DFT results

trigonal LaGa₂SiGe (P3m1, No. 156)
functional: vdW-DF-C09
density of states within about 0.4 eV of the Fermi level: 0.353 states/eV per atom

orthorhombic Ga₃AlPSb₃ (Amm2, No. 38), selenium substitutional on antimony (next to 4 Ga), 1-in-12 replacement
functional: DFT (r2SCAN)
remark: doubtful
substitution energy: -0.20 eV

tetragonal MnCu₃Al₄ (P4/mmm, No. 123), neutral vacant copper site (next to 8 Al, 5 Cu and 1 Mn), 32-atom host supercell
functional: DFT (r2SCAN)
density of states within about 0.4 eV of the Fermi level: 0.268 states/eV per atom
spin polarisation near the Fermi level: -11.67 %
net spin moment of the cell: 11.71 μB
largest spin moment on one atom: 3.165 μB

Hf3B2Bi (P63/mmc), neutral N interstitial, 36-atom cell
functional: DFT (r2SCAN)
density of states within about 0.4 eV of the Fermi level: 0.354 states/eV per atom

hexagonal Ni₃ZnSi₂ (P6/mmm, No. 191), aluminum substitutional on nickel, 1-in-18 replacement
functional: DFT-PBEsol
density of states within about 0.4 eV of the Fermi level: 0.368 states/eV per atom

orthorhombic Hf₂ZrRhAu₂Al₃ (Amm2, No. 38), neutral hafnium-on-gold antisite defect, 36-atom host supercell
functional: DFT (r2SCAN)
density of states within about 0.4 eV of the Fermi level: 0.525 states/eV per atom

monoclinic GaAl₂Sb₃ (Cc, No. 9)
functional: hybrid DFT (HSE06)
volume: 29.2 Å³ per atom

rhombohedral CsTcCl₆ (R3̄m, No. 166), barium substitutional on cesium, 1-in-4 replacement
functional: r2SCAN+D3(BJ)
remark: doubtful: the average over energy may be far from the value at the Fermi level itself, and can even change the other way
density of states within about 0.4 eV of the Fermi level: 0.875 states/eV per atom

tetragonal BaAuIn₂Si (I4mm, No. 107), neutral vacant silicon site, vs. pure elements, 25 atoms/cell
functional: hybrid DFT (HSE06)
remark: doubtful: it includes the strain energy of another functional's geometry
formation energy: 1.13 eV

MgCu3S2Te2 (C2)
functional: SevenNet-0 (machine-learned potential)
remark: doubtful: the cell and its end members may not have kept one structure
energy of mixing from Cu2STe and Mg2STe in the I-42d structure: 8.114 meV/atom

Cd4ZnO5 (R3m), Cu substituting for Zn, 1 in 4
functional: r2SCAN+rVV10
substitution energy: 2.41 eV

rhombohedral SrPtAl₂(112̄0) slab (R3̄m, No. 166), 8.6 Å thick film
functional: DFT-PBEsol
mean distance to the nearest neighbour: 2.675 Å
distance between the film's outermost nuclei: 6.904 Å
shortest distance between two atoms: 2.434 Å